First-principles data

Compound & Space group & System & Theory & Density of states within about 0.2 eV of the Fermi level [states/eV per atom] \\
\hline
HfAgCuIn & F$\bar{4}$3m & (1 1 0)-oriented surface, thickness t = 6.9 Å & r²SCAN+SOC & 0.667 \\